Computed values

Fe3CoNi2 (C2/m), +1% uniaxial strain along [001]
functional: PET-OMat-S (machine-learned potential)
volume: 11.3 Å³/atom

NbWMo$_2$Se$_8$ (#156), at 8 GPa
functional: GFN1-xTB (tight binding)
calculated band gap: 0.00 eV